At the transition-state theory on rev-vdW-DF2//r2SCAN+rVV10 level, MoO2Cl2 adsorbed on a full inhibitor layer of butyltrihydroxysilane (bound by Si(nBu)(OH)3 + H* → SiC4H11O2* + H2O; 2.8 per nm²) on a-SiO$_2$ (4.1 OH/nm²) (1.45 nm² surface unit cell) (remark: not checked against measurements; one patch of a glass that a learned potential made; the slab has a lower form; with estimated vibrations) shows an activation energy for molecular desorption from the Arrhenius equation at 400 °C of 0.78 eV, a log10 of the molecular desorption rate constant in s⁻¹ at 250 °C of 10.5, a log10 of the molecular desorption rate constant in s⁻¹ at 400 °C of 12.2 and a log10 of the molecular desorption rate constant in s⁻¹ at 550 °C of 13.2.